We ran HSE06 hybrid DFT on B incorporated on the Si sublattice next to N on the O site in sinoite (disilicon dinitride oxide) (charge 0, spin 1, about C1 symmetry, nucleus: Si with 4 N at 1.70 to 1.80 Å, 1.8 Å from the atom with the most spin) and found that its Voronoi atomic spin population ρ is 0.005 electrons, its atomic s spin population ρs (PAW sphere) is -0.005 electrons, its integrated p spin density inside the atomic PAW sphere is -0.014 electrons and its integrated d spin density inside the atomic PAW sphere is 0.008 electrons.

We ran HSE06-D3(BJ)//r²SCAN+rVV10 with a ωB97M-V cluster correction on the reaction O-Si(OEt)3* + NH2 → O-Si(OEt)2(OCHMe)* + NH3 (hydrogen abstraction by a radical; following O-H* + Si(OEt)4 → O-Si(OEt)3* + EtOH; the grafted Si is bonded to one O of the surface) on hydroxylated α-cristobalite SiO2(101) (single silanols, 4.9 OH/nm²) (1.63 nm² cell) (remark: not checked against measurements) and found that its overall reaction energy ΔE (isolated reactants → isolated products) is -0.45 eV, its ΔE_rxn from separated reactants to products still adsorbed on the surface is -0.70 eV and its energy required to desorb the gaseous product is 0.24 eV.

When an In atom (bonded to 6 O; to 5 O without the defect; 3.70 Å from the defect) at an O vacancy (charge +2; the missing O was bonded to 4 In; nearest metals In at 2.2 Å, In at 2.4 Å, In at 2.7 Å, In at 2.7 Å and In at 3.3 Å) in amorphous In-Ga-O with In:Ga = 3:1 is calculated with HSE06 on r²SCAN geometries (remark: such values missed their lab check, which had only other elements; a learned potential made the glass; includes a lasting rearrangement of the glass), the ¹¹⁵In quadrupolar coupling constant C_Q is 190 MHz.

When one impact of a neutral 5 eV H atom on initially bare Si(100), with buckled dimers (p(2×2)), after adding 13.5 F per nm² (incident along the normal, aimed at a point 0.1 Å from the highest Si atom, on a line that passes 1.30 Å from F 0.8 Å above the top and 1.50 Å from F 0.6 Å above the top, slab at 0 K, depths below the host's highest atom, negative above it) is calculated with r²SCAN molecular dynamics (remark: one trajectory, not a mean), the total kinetic energy of the slab atoms after 0.3 fs is 0.00 eV, the total kinetic energy of the slab atoms after 2.3 fs is 0.00 eV, the total kinetic energy of the slab atoms after 4.4 fs is 0.00 eV, the total kinetic energy of the slab atoms after 6.8 fs is 0.02 eV, the total kinetic energy of the slab atoms after 8.9 fs is 0.20 eV and the total kinetic energy of the slab atoms after 10.5 fs is 0.41 eV.

We ran GGA-PBEsol on a supported Re_4 cluster on bare RuAl(110) (unreacted with the surface) (remark: the same calculation in r2SCAN+rVV10 missed its lab check) and found that its E_upright/heaped − E_flat is 1.95 eV.

When the etch step (*Ge)(*GeH)2GeF + HF(g) → (*GeH)2GeF2 + *GeH (HF breaking the Ge-Ge back bond) on Ge(110) with a monolayer of H (one on each outermost Ge atom) (1.36 nm² cell) is calculated with r²SCAN+rVV10, the Ge-F distance at the transition state (a bond that the reaction forms) is 2.10 Å, the Ge-H distance at the transition state (a bond that the reaction forms) is 2.02 Å, the fluorine–hydrogen separation in the transition state for the bond that breaks is 1.02 Å and the TS bond distance of the Ge–Ge bond cleaved in the reaction is 3.24 Å.

We ran r2SCAN meta-GGA on polar orthorhombic (Pca21) HfO2 with Y on 6.25% of the cation sites and W on 3.12% of the cation sites (stress-free, one quasi-random Hf29Y2WO64 cell, lowest unconstrained path found for polarization reversal in 32 formula units) (remark: not checked against measurements) and found that its polarization switching barrier is 49.2 meV per formula unit.

When the reaction CH3CH(CH3)OH* → CH3CH(CH2)OH* + H* on Mo(110) precovered with 2.9 (CH3)3CN per nm² (1.75 nm² cell) is calculated with r²SCAN+rVV10//rev-vdW-DF2 (remark: the same calculation in rev-vdW-DF2 missed its lab check on clean surfaces' barriers; the clean surface's cell may differ in width), the transition-state energy relative to that on the clean surface, both referenced to the gas phase is 0.70 eV.

We ran ωB97M-V//ωB97X-D3(BJ) on gaseous Ru(vtms)(CO)4 (name: tetracarbonyl(vinyltrimethylsilane)ruthenium) and found that its contribution of carbon 2p atomic orbitals to the molecular orbital holding the excess electron in the relaxed anion is 45 %, its contribution of oxygen 2p atomic orbitals to the molecular orbital holding the excess electron in the relaxed anion is 22 %, its contribution of ruthenium 4d atomic orbitals to the molecular orbital holding the excess electron in the relaxed anion is 17 %, its contribution of carbon 2s atomic orbitals to the molecular orbital holding the excess electron in the relaxed anion is 10 %, its residual weight of the relaxed anion's extra-electron orbital after projecting out the occupied free-atom shells is 5 % and its rms radius of the anion orbital holding the extra electron after geometry relaxation is 2.0 Å.

We ran PBEsol on HSE06 geometries on interstitial Ta in alpha-aluminium oxide [R-3c] (charge +2, spin 1/2, about Ci symmetry, nucleus: Al with 6 O at 1.80 to 2.01 Å, 2.9 Å from the atom with the most spin, mean of 2 alike) (remark: this charge is never the stable one; the sign means little, as η is near 1) and found that its ²⁷Al CQ is -3.20 MHz.

We ran B3LYP-D4/C-PCM on the first TS of the aqueous Ga(OH)2(H2O)-AsH2 + HF reaction (Ga-As bond breaking, cluster model of GaAs) (6 further explicit waters, etchant at 1 mol/L, a path on which the metal first binds the new group; at this point: Ga-F forms) and found that its internuclear distance of the scissile Ga–As bond to the leaving group is 2.424 Å, its imag. freq. (abs. value) is 106 cm⁻¹, its gallium–fluorine separation along the forming bond is 2.388 Å and its entering group–reaction centre–leaving group angle is 85 °.

When Ru hopping between interstitial positions in tetragonal ZrSiO4 (zirconium(IV) silicate) [I41/amd] (path: the lowest for long-range travel, charge +1) is calculated with GGA-PBEsol (remark: a change of spin could lower the barrier; a rival form or path lies close; the supercell may bias an open shell's anisotropy; not checked against measurements), the ΔP_min, lowest principal value of the transition-state elastic dipole tensor less the orientational average of the ground-state one (P > 0 for expansion) is -2.6 eV, the middle principal value of the elastic dipole difference between the transition state and the orientational average of the ground state, positive for expansion is 2.8 eV and the largest principal value of the saddle-point elastic dipole tensor relative to the orientationally averaged ground-state dipole tensor (positive for lattice expansion) is 3.5 eV.